Simulation summary

compound	space group	case	theory	remark	result
(100) orthorhombic Ag$_{5}$Sn surface	Cmmm, no. 65	6.3 Å film	PBEsol	-	calculated bandgap energy 0.00 eV
(11$\bar{2}$0) rhombohedral AgCu$_{3}$Al$_{3}$ surface	R3m, no. 160	4.1 Å film	LDA	doubtful: the cells may differ in a second way, such as a distortion that only some of them made, so their differences needn't come from the stated change	average DOS within approximately ±0.2 eV of the Fermi level 0.331 states/eV per atom
YScCu	I4mm	(110) surface, 14.1 Å film	r2SCAN	-	average DOS within approximately ±0.2 eV of the Fermi level 1.137 states/eV per atom
(010) monoclinic LaVOSe$_{2}$ surface	C2/m, no. 12	7.8 Å film	PBEsol	-	total magnetic moment per atom 0.40 μ_B/atom
cubic Ni$_{3}$Ga$_{7}$	Im$\bar{3}$m, no. 229	Pt dopant on a Ni site, 1 in 12	r2SCAN	-	average DOS within approximately ±0.4 eV of the Fermi level 0.246 states/eV per atom
trigonal Ta$_{2}$W$_{2}$S$_{7}$Te	P3m1, no. 156	-	optB88-vdW	-	average DOS within approximately ±0.4 eV of the Fermi level 0.361 states/eV per atom
cubic Li$_{4}$Hf$_{3}$TiRh$_{4}$Pb$_{4}$	P$\bar{4}$3m, no. 215	-	ωB97X	-	median optical transition energy 7.851 eV
(100) tetragonal Ag$_{2}$InBS$_{4}$ surface	I$\bar{4}$, no. 82	13.9 Å film	HISS	-	electron affinity χ 3.33 eV